First-principles data

Q: What does r²SCAN+rVV10 give for a slab model of the orthorhombic Pca21 HfO2 (001) surface (free-standing, 6 cation layers) (polar axis c, 1×2 cell, with 2 × (OH⁻ added on the positive face and H⁺ added on the negative face), doped with 2 Sc for Hf and 1 O vacancy per 52 Å² cell, dopants in the outermost cation layer at the polarization's positive face) (remark: not checked against measurements)?
A: The mean effective coordination number of Sc is 4.45, the mean bond length of Sc is 2.040 Å, the mean Bader charge of Sc is 2.07 e, the shortest distance from Sc to Sc is 3.49 Å, the shortest distance from Sc to O vacancy is 2.20 Å and the mean change in the bond vectors far from the dopants is 0.01 Å.